Relaxed structures from a DFT study of C on O's site next to Ta on Hf's site in HfZrO4 (Pc)

They can include metastable forms and reference structures, such as a clean host or a free molecule. Learned potentials proposed many of the starting structures, and made any amorphous part.

A periodic cell (CHf23O95TaZr24, charge -3), relaxed in DD-r2SCAN (20.5% exact exchange):
144
Lattice="-5.2573 -10.0683 5.0593 -5.2122 5.0342 -10.1186 5.2723 -5.0342 -10.1186" pbc="T T T"
Zr -0.117 -1.183 -17.698
O -1.361 -4.871 -16.479
O -1.332 0.185 -16.432
O -0.693 -2.205 -15.929
O -3.275 -2.871 -15.84
Hf -2.399 -6.203 -15.176
Hf 0.212 -3.886 -15.244
Hf -2.371 -1.159 -15.156
O -1.172 -4.826 -13.973
O -3.803 -5.238 -13.915
O -3.767 -0.193 -13.898
O -1.131 0.163 -13.885
O 0.756 -2.833 -13.576
O -4.541 -7.917 -13.359
O -1.907 -7.246 -13.441
O -4.54 -2.866 -13.369
O -1.859 -2.162 -13.307
Zr -2.757 -3.86 -12.66
Zr 2.445 -3.915 -12.67
Zr -2.737 -8.873 -12.634
Zr -5.362 -6.211 -12.624
Zr -0.108 -6.131 -12.576
Zr -2.704 1.147 -12.633
Zr -0.007 -1.317 -12.507
O -1.594 -5.036 -11.527
O -3.998 -10.269 -11.359
O -1.381 -9.907 -11.371
O -4.083 -5.194 -11.354
O 3.979 -4.795 -11.415
O -3.996 -0.187 -11.384
C 1.272 -5.109 -11.31
O -1.378 0.134 -11.347
O 1.703 -2.459 -11.245
O -3.325 -7.882 -10.851
O -0.715 -7.271 -10.813
O -5.913 -7.209 -10.781
O -3.322 -2.857 -10.824
O -5.93 -2.164 -10.83
O -3.282 2.162 -10.808
O -0.674 -2.26 -10.71
Hf -2.432 -11.261 -10.099
Hf -5.048 -8.926 -10.095
Hf 0.204 -8.892 -10.096
Hf -2.431 -6.201 -10.12
Hf 2.814 -6.128 -10.141
Hf -5.065 -3.851 -10.115
Hf -2.412 -1.207 -10.106
Hf -5.048 1.181 -10.143
Ta 0.591 -3.786 -10.015
O -3.799 -5.209 -8.855
O 4.087 -4.872 -8.869
O -1.14 -4.802 -8.95
O -3.821 -0.194 -8.891
O -6.43 0.188 -8.886
O -1.197 0.197 -8.853
O -3.762 -10.236 -8.833
O -1.178 -9.865 -8.845
O -6.417 -4.848 -8.842
O 1.402 -5.342 -8.735
O -1.857 -12.233 -8.351
O -4.513 -7.878 -8.314
O 0.681 -7.944 -8.254
O -7.144 -7.192 -8.276
O -1.914 -7.163 -8.278
O 3.333 -7.208 -8.285
O -4.526 -2.876 -8.308
O -7.146 -2.175 -8.335
O -4.532 2.16 -8.336
O -1.958 -2.107 -8.239
O 0.612 -2.923 -8.061
Zr -0.166 -11.251 -7.581
Zr -2.756 -8.875 -7.556
Zr 2.469 -8.868 -7.584
Zr -5.359 -6.202 -7.584
Zr -0.15 -6.177 -7.603
Zr -7.991 -3.857 -7.584
Zr -2.725 -3.86 -7.618
Zr 2.457 -3.843 -7.65
Zr -5.384 -1.179 -7.622
Zr -2.763 1.172 -7.625
Zr -0.157 -1.159 -7.545
O -3.997 -0.205 -6.371
O 1.219 -10.261 -6.305
O -4.053 -10.099 -6.314
O -1.405 -9.908 -6.298
O -9.2 -5.252 -6.316
O -3.994 -5.205 -6.313
O 1.251 -5.239 -6.267
O -6.61 -4.833 -6.307
O -1.367 -4.829 -6.339
O -1.391 0.201 -6.321
O -3.314 2.183 -5.85
O -5.943 -7.212 -5.784
O -3.307 -2.866 -5.76
O -8.579 -2.849 -5.791
O -5.941 -2.184 -5.804
O -0.74 -12.271 -5.72
O -3.324 -7.838 -5.732
O -0.708 -7.211 -5.747
O 1.941 -2.854 -5.703
O -0.688 -2.152 -5.702
Hf 0.204 -13.958 -5.067
Hf 0.175 -8.896 -5.06
Hf -7.666 -6.2 -5.062
Hf -2.425 -6.176 -5.05
Hf 0.226 -3.853 -5.059
Hf -2.436 -1.174 -5.071
Hf -2.436 -11.31 -4.994
Hf -5.076 -8.877 -5.04
Hf -5.046 -3.836 -5.037
O -3.837 -0.193 -3.875
O -3.851 -10.286 -3.789
O -1.209 -9.842 -3.785
O -9.041 -5.217 -3.797
O -3.81 -5.211 -3.786
O -6.422 -4.865 -3.799
O -1.182 -4.835 -3.81
O -1.193 0.163 -3.826
O -7.15 -7.205 -3.269
O -4.547 -7.913 -3.225
O -1.944 -7.174 -3.222
O -4.546 -2.863 -3.228
O 0.714 -2.89 -3.217
O -1.927 -2.152 -3.242
O -1.934 -12.132 -3.141
Zr -2.775 -8.895 -2.527
Zr -5.395 -6.207 -2.517
Zr -0.152 -6.2 -2.536
Zr -2.79 -3.816 -2.503
Zr -0.144 -1.177 -2.538
O -1.4 -4.844 -1.274
O -4.028 -10.244 -1.241
O -1.43 -9.866 -1.235
O -4.025 -5.225 -1.25
O -3.336 -7.883 -0.7
O -5.948 -7.218 -0.718
O -0.715 -2.171 -0.738
O -3.312 -2.892 -0.649
Hf -2.44 -11.255 0.014
Hf -5.076 -8.889 0.015
Hf -2.459 -6.189 -0.011
O -3.823 -10.253 1.267
O -3.836 -5.248 1.274
O -4.554 -7.918 1.828

A periodic cell (CHf23O95TaZr24, charge +3), relaxed in r2SCAN:
144
Lattice="-5.2808 -10.1022 5.078 -5.2348 5.0511 -10.1561 5.2962 -5.0511 -10.1561" pbc="T T T"
Zr -0.088 -1.199 -17.774
O -1.342 -4.843 -16.497
O -1.312 0.193 -16.499
O -0.656 -2.186 -15.932
Hf -2.382 -6.204 -15.245
Hf 0.239 -3.884 -15.23
Hf -2.382 -1.177 -15.228
O -3.802 -5.234 -13.995
O -1.161 -4.873 -13.967
O -3.803 -0.216 -13.954
O -1.168 0.117 -13.907
O -4.564 -7.923 -13.396
O -1.921 -7.212 -13.422
O -4.542 -2.906 -13.41
O 0.731 -2.908 -13.399
O -1.905 -2.2 -13.416
Zr -5.312 -6.146 -12.833
Zr -2.768 -8.909 -12.692
Zr -0.126 -6.24 -12.682
Zr -2.731 -3.873 -12.689
Zr 2.517 -3.876 -12.683
Zr -2.778 1.097 -12.658
Zr -0.111 -1.234 -12.643
O -3.961 -10.346 -11.416
O -1.381 -9.9 -11.421
O -4.046 -5.256 -11.42
O 1.241 -5.244 -11.401
O -1.389 -4.871 -11.396
O 3.88 -4.872 -11.4
O -4.004 -0.2 -11.409
O -1.388 0.163 -11.383
O -3.495 -7.859 -10.881
O -0.749 -7.274 -10.877
O -3.307 -2.864 -10.863
O -5.966 -2.211 -10.874
O -3.336 2.21 -10.928
O 1.952 -2.864 -10.838
O -0.683 -2.204 -10.826
Hf -2.418 -11.288 -10.157
Hf 0.194 -8.937 -10.152
Hf 2.822 -6.244 -10.158
Hf -5.005 -3.835 -10.151
Hf -5.066 1.17 -10.153
Hf -5.014 -9.07 -10.09
Hf -2.433 -6.243 -10.147
Hf 0.214 -3.891 -10.132
Hf -2.422 -1.178 -10.124
C -6.759 -7.584 -10.048
O -3.815 -10.316 -8.864
O -1.196 -9.911 -8.889
O 1.458 -5.254 -8.88
O -3.818 -5.237 -8.889
O -1.174 -4.86 -8.872
O 4.072 -4.854 -8.89
O -6.477 -4.834 -8.931
O -3.811 -0.186 -8.888
O -6.45 0.193 -8.9
O -1.182 0.194 -8.881
O -7.164 -7.3 -8.647
O -4.533 2.167 -8.355
O -1.908 -12.286 -8.341
O -4.565 -7.932 -8.326
O 0.706 -7.921 -8.342
O -1.92 -7.208 -8.329
O 3.357 -7.213 -8.34
O -4.538 -2.879 -8.342
O 0.78 -2.881 -8.284
O -1.897 -2.168 -8.314
O -7.185 -2.143 -8.329
Zr 2.567 -3.893 -7.674
Zr -0.144 -11.259 -7.602
Zr -2.763 -8.908 -7.596
Zr 2.498 -8.913 -7.628
Zr -5.347 -6.211 -7.607
Zr -0.115 -6.213 -7.596
Zr -2.752 -3.868 -7.605
Zr -5.388 -1.159 -7.619
Zr -0.137 -1.19 -7.629
Zr -2.755 1.183 -7.607
Zr -8.045 -3.779 -7.535
O -6.662 -4.887 -6.372
O -4.029 -10.285 -6.316
O 1.254 -10.266 -6.34
O -1.396 -9.9 -6.334
O -9.304 -5.223 -6.318
O -4.028 -5.237 -6.34
O 1.273 -5.081 -6.316
O -1.397 -4.856 -6.319
O -4.009 -0.2 -6.333
O -1.371 0.178 -6.324
O -6.016 -7.275 -5.897
O -0.703 -12.267 -5.758
O -3.349 -7.901 -5.778
O 1.914 -7.857 -5.818
O -0.699 -7.207 -5.783
O -3.306 -2.866 -5.778
O -8.616 -2.841 -5.761
O -5.981 -2.201 -5.813
O -0.585 -2.195 -5.771
O -3.318 2.17 -5.779
O 2.415 -2.718 -5.632
Hf 0.167 -13.975 -5.074
Hf -2.452 -11.271 -5.067
Hf -5.098 -8.925 -5.088
Hf 0.196 -8.888 -5.11
Hf -7.727 -6.217 -5.083
Hf -2.458 -6.218 -5.083
Hf -5.072 -3.857 -5.074
Hf -2.424 -1.177 -5.064
Hf 0.133 -3.909 -5.001
O -3.835 -10.282 -3.796
O -1.202 -9.868 -3.839
O -9.105 -5.218 -3.809
O -3.836 -5.236 -3.817
O -6.476 -4.85 -3.839
O -1.197 -4.872 -3.806
O -3.809 -0.205 -3.809
O -1.178 0.17 -3.791
O -4.569 -7.916 -3.272
O -7.189 -7.223 -3.296
O -1.942 -7.199 -3.263
O -4.575 -2.885 -3.264
O 0.738 -2.887 -3.261
O -1.91 -2.198 -3.269
O -1.882 -12.234 -3.198
Zr -2.814 -8.865 -2.586
Zr -5.432 -6.198 -2.559
Zr -0.151 -6.265 -2.524
Zr -2.797 -3.872 -2.524
Zr -0.155 -1.207 -2.5
O -1.383 -9.962 -1.294
O -4.042 -5.263 -1.256
O -1.408 -4.874 -1.259
O -4.035 -10.299 -1.239
O -3.327 -7.976 -0.676
O -5.983 -7.229 -0.73
O -3.379 -2.862 -0.722
O -0.735 -2.203 -0.707
Ta -2.536 -10.877 -0.009
Hf -5.148 -8.878 0.028
Hf -2.47 -6.222 0.002
O -3.838 -10.254 1.323
O -3.852 -5.234 1.262
O -4.595 -7.914 1.832

A periodic cell (CHf23O95TaZr24, charge -1), relaxed in r2SCAN:
144
Lattice="-5.2808 -10.1022 5.078 -5.2348 5.0511 -10.1561 5.2962 -5.0511 -10.1561" pbc="T T T"
Zr -0.103 -1.177 -17.766
O -1.357 -4.851 -16.481
O -1.369 0.168 -16.492
O -0.672 -2.194 -15.938
Hf -2.41 -6.232 -15.231
Hf 0.211 -3.881 -15.229
Hf -2.414 -1.179 -15.232
O -3.8 -5.248 -13.952
O -1.164 -4.863 -13.958
O -3.8 -0.207 -13.956
O -1.16 0.174 -13.971
O -4.539 -7.947 -13.415
O -1.9 -7.218 -13.406
O -4.545 -2.887 -13.43
O 0.727 -2.888 -13.412
O -1.905 -2.179 -13.417
Zr -2.754 -8.92 -12.695
Zr -5.394 -6.235 -12.72
Zr -0.121 -6.236 -12.691
Zr -2.768 -3.855 -12.667
Zr 2.511 -3.87 -12.693
Zr -0.121 -1.186 -12.693
Zr -2.753 1.18 -12.691
O -4.014 -10.281 -11.408
O -1.382 -9.91 -11.404
O -4.072 -5.229 -11.367
O 1.254 -5.24 -11.406
O -1.39 -4.874 -11.407
O 3.888 -4.87 -11.414
O -4.026 -0.204 -11.399
O -1.387 0.173 -11.413
O -3.322 -7.896 -10.879
O -5.989 -7.282 -10.944
O -0.682 -7.239 -10.856
O -3.293 -2.858 -10.883
O 1.945 -2.858 -10.874
O -0.676 -2.191 -10.86
O -3.325 2.182 -10.859
O -5.935 -2.279 -10.803
Hf -2.433 -11.273 -10.153
Hf -5.071 -8.908 -10.156
Hf 0.204 -8.927 -10.154
Hf -2.442 -1.188 -10.151
Hf -5.059 1.173 -10.151
Hf -2.426 -6.227 -10.147
Hf 2.841 -6.22 -10.145
Ta -5.133 -3.954 -10.093
Hf 0.211 -3.873 -10.149
O -3.814 -10.294 -8.888
O -1.181 -9.91 -8.893
O -3.765 -5.179 -8.904
O 1.469 -5.228 -8.876
O -1.157 -4.857 -8.882
O 4.096 -4.866 -8.889
C -6.435 -4.788 -8.912
O -3.804 -0.172 -8.884
O -6.438 0.202 -8.883
O -1.175 0.199 -8.885
O -4.533 -7.911 -8.385
O -7.182 -7.274 -8.361
O -4.517 -2.829 -8.42
O -1.924 -12.265 -8.334
O 0.715 -7.933 -8.335
O -1.915 -7.205 -8.336
O 3.346 -7.219 -8.332
O 0.716 -2.877 -8.336
O -1.904 -2.155 -8.333
O -7.219 -2.091 -8.255
O -4.553 2.173 -8.336
Zr -0.131 -11.291 -7.623
Zr -2.781 -8.906 -7.626
Zr 2.506 -8.924 -7.613
Zr -5.426 -6.19 -7.628
Zr -0.121 -6.227 -7.61
Zr -8.018 -3.907 -7.637
Zr -2.752 -3.85 -7.612
Zr 2.506 -3.842 -7.585
Zr -5.402 -1.186 -7.613
Zr -0.124 -1.173 -7.615
Zr -2.768 1.186 -7.61
O -1.391 -9.91 -6.358
O -4.03 -10.28 -6.347
O 1.243 -10.295 -6.335
O -9.289 -5.251 -6.336
O -4.014 -5.219 -6.338
O 1.239 -5.249 -6.324
O -6.663 -4.862 -6.272
O -1.386 -4.854 -6.329
O -4.023 -0.182 -6.331
O -1.389 0.189 -6.334
O -0.703 -12.296 -5.804
O -3.339 -7.906 -5.79
O 1.93 -7.915 -5.791
O -5.993 -7.255 -5.77
O -0.706 -7.242 -5.788
O 1.916 -2.871 -5.777
O -3.35 -2.842 -5.805
O -5.954 -2.185 -5.771
O -0.709 -2.186 -5.782
O -3.34 2.193 -5.779
O -8.599 -2.863 -5.739
Hf 0.203 -13.978 -5.081
Hf -2.444 -11.268 -5.103
Hf -5.09 -8.922 -5.085
Hf 0.189 -8.93 -5.09
Hf -7.709 -6.235 -5.065
Hf -2.443 -6.218 -5.081
Hf -5.08 -3.884 -5.068
Hf 0.199 -3.867 -5.07
Hf -2.449 -1.17 -5.079
O -1.202 -9.915 -3.855
O -3.83 -10.295 -3.826
O -9.093 -5.246 -3.805
O -3.821 -5.24 -3.807
O -6.454 -4.864 -3.784
O -1.192 -4.872 -3.799
O -3.837 -0.197 -3.806
O -1.222 0.201 -3.811
O -1.939 -12.267 -3.296
O -4.574 -7.93 -3.272
O -1.931 -7.217 -3.253
O -1.943 -2.174 -3.266
O -7.207 -7.212 -3.237
O -4.562 -2.891 -3.246
O 0.676 -2.912 -3.232
Zr -2.788 -8.92 -2.56
Zr -5.413 -6.236 -2.523
Zr -0.141 -6.248 -2.528
Zr -2.775 -3.879 -2.521
Zr -0.158 -1.185 -2.544
O -4.03 -10.273 -1.271
O -1.385 -9.905 -1.343
O -4.046 -5.237 -1.251
O -1.414 -4.923 -1.241
O -3.36 -7.902 -0.729
O -5.99 -7.242 -0.703
O -3.344 -2.863 -0.701
O -0.73 -2.208 -0.711
Hf -2.418 -11.216 0.014
Hf -5.094 -8.936 0
Hf -2.463 -6.256 0.038
O -3.917 -10.341 1.258
O -3.846 -5.232 1.263
O -4.577 -7.931 1.791

A periodic cell (CHf23O95TaZr24, charge -3), relaxed in r2SCAN:
144
Lattice="-5.2808 -10.1022 5.078 -5.2348 5.0511 -10.1561 5.2962 -5.0511 -10.1561" pbc="T T T"
Zr -0.115 -1.188 -17.766
O -1.369 -4.887 -16.536
O -1.339 0.185 -16.487
O -0.695 -2.216 -15.985
O -3.29 -2.876 -15.897
Hf 0.214 -3.9 -15.303
Hf -2.409 -6.224 -15.233
Hf -2.379 -1.164 -15.214
O -3.814 -5.258 -13.966
O -1.172 -4.841 -14.023
O -3.778 -0.195 -13.949
O -1.13 0.166 -13.934
O 0.754 -2.85 -13.622
O -1.919 -7.268 -13.489
O -4.563 -7.947 -13.409
O -4.562 -2.877 -13.419
O -1.872 -2.167 -13.362
Zr -2.748 -8.904 -12.683
Zr -5.385 -6.233 -12.674
Zr -2.768 -3.872 -12.71
Zr 2.457 -3.931 -12.719
Zr -2.714 1.151 -12.681
Zr -0.106 -6.152 -12.625
Zr -0.011 -1.321 -12.558
O -1.6 -5.049 -11.564
O 3.993 -4.808 -11.452
O -4.018 -10.305 -11.398
O -1.389 -9.939 -11.409
O -4.103 -5.213 -11.392
C 1.276 -5.131 -11.351
O -4.017 -0.187 -11.423
O -1.388 0.134 -11.385
O 1.716 -2.472 -11.275
O -3.34 -7.908 -10.89
O -3.337 -2.864 -10.863
O -5.957 -2.175 -10.869
O -0.717 -7.295 -10.849
O -5.942 -7.238 -10.821
O -0.68 -2.276 -10.757
O -3.298 2.173 -10.845
Hf -2.444 -6.225 -10.16
Hf 2.831 -6.147 -10.18
Hf -5.086 -3.863 -10.154
Hf -5.069 1.186 -10.183
Hf -2.441 -11.299 -10.138
Hf -5.069 -8.958 -10.135
Hf 0.207 -8.921 -10.135
Ta 0.587 -3.802 -10.055
Hf -2.422 -1.212 -10.146
O -1.14 -4.815 -8.986
O -3.775 -10.274 -8.867
O -1.179 -9.896 -8.877
O -3.81 -5.229 -8.888
O -6.439 -4.862 -8.874
O 4.108 -4.886 -8.9
O -3.832 -0.198 -8.924
O -6.454 0.192 -8.918
O -1.197 0.2 -8.886
O 1.413 -5.363 -8.768
O -1.871 -12.272 -8.379
O -7.181 -2.18 -8.366
O -4.556 2.164 -8.368
O 0.682 -7.972 -8.286
O -4.536 -7.906 -8.346
O -7.179 -7.215 -8.307
O -1.926 -7.186 -8.31
O 3.345 -7.23 -8.316
O -4.549 -2.887 -8.339
O -1.965 -2.116 -8.275
O 0.625 -2.925 -8.111
Zr 2.472 -3.858 -7.675
Zr -5.407 -1.183 -7.653
Zr -2.774 1.175 -7.656
Zr -0.166 -11.289 -7.611
Zr -2.767 -8.906 -7.586
Zr 2.48 -8.898 -7.614
Zr -5.381 -6.223 -7.614
Zr -0.152 -6.198 -7.635
Zr -8.025 -3.87 -7.614
Zr -2.736 -3.873 -7.649
Zr -0.154 -1.161 -7.576
O -1.375 -4.844 -6.36
O -4.016 -0.207 -6.392
O 1.222 -10.296 -6.324
O -4.075 -10.133 -6.337
O -1.413 -9.938 -6.317
O -9.245 -5.271 -6.336
O 1.254 -5.255 -6.289
O -4.014 -5.222 -6.332
O -6.643 -4.849 -6.326
O -1.4 0.203 -6.341
O -3.329 2.193 -5.868
O -3.339 -7.861 -5.751
O -5.97 -7.239 -5.804
O -0.711 -7.237 -5.766
O -8.616 -2.857 -5.809
O -3.322 -2.872 -5.78
O -5.967 -2.194 -5.822
O -0.74 -12.313 -5.739
O 1.945 -2.857 -5.726
O -0.692 -2.165 -5.726
Hf 0.206 -14.005 -5.087
Hf -5.097 -8.906 -5.06
Hf 0.177 -8.924 -5.081
Hf -7.699 -6.221 -5.083
Hf -2.434 -6.196 -5.071
Hf 0.228 -3.866 -5.078
Hf -5.067 -3.848 -5.058
Hf -2.444 -1.178 -5.093
Hf -2.441 -11.345 -5.013
O -3.851 -0.198 -3.889
O -3.86 -10.32 -3.804
O -1.209 -9.87 -3.796
O -9.077 -5.237 -3.81
O -3.822 -5.23 -3.799
O -6.446 -4.879 -3.812
O -1.183 -4.848 -3.824
O -1.194 0.166 -3.839
O -7.186 -7.226 -3.28
O -1.938 -2.157 -3.256
O -1.943 -12.175 -3.159
O -4.57 -7.94 -3.236
O -1.956 -7.196 -3.235
O -4.571 -2.875 -3.241
O 0.714 -2.901 -3.23
Zr -0.143 -1.18 -2.55
Zr -2.786 -8.925 -2.538
Zr -5.417 -6.227 -2.528
Zr -0.152 -6.221 -2.548
Zr -2.802 -3.828 -2.515
O -4.046 -5.243 -1.25
O -1.409 -4.859 -1.275
O -4.048 -10.278 -1.242
O -1.439 -9.899 -1.235
O -3.351 -7.906 -0.7
O -5.974 -7.245 -0.717
O -3.328 -2.896 -0.65
O -0.719 -2.18 -0.74
Hf -2.448 -11.293 0.013
Hf -5.097 -8.918 0.013
Hf -2.469 -6.209 -0.013
O -3.835 -10.29 1.273
O -3.848 -5.269 1.28
O -4.579 -7.948 1.835
